Simulation summary

diffusion of O on interstitial sites along the (111) twin boundary in NiSi of MnP type by r2SCAN (remark: not checked against measurements; some host atoms leave their sites in the lowest form) → segregation energy relative to the same defect in bulk NiSi (negative = favourable) -1.97 eV